| Crystal | System | Theory | Remark | Log10 of the reaction probability per collision from the gas (300 °C, if the layer doesn't block it) |
|---|---|---|---|---|
| the reaction N2H4* → 2 NH2* on Ru(10-15) precovered with 1.8 (Cp) per nm² | 1.69 nm² cell | harmonic transition-state theory on optB88-vdW//rev-vdW-DF2 | the same calculation in rev-vdW-DF2 missed its lab check on clean surfaces' barriers; any barrier to entering the layer is left out | 0.0 |
| dissociation of adsorbed BH3 into adsorbed BH2 and H on F-precovered Rh(111) (11.9 F atoms per nm²) | surface cell area 1.01 nm² | harmonic transition-state theory on optB88-vdW//rev-vdW-DF2 | the same calculation in rev-vdW-DF2 missed its lab check on clean surfaces' barriers; any barrier to entering the layer is left out | 0.0 |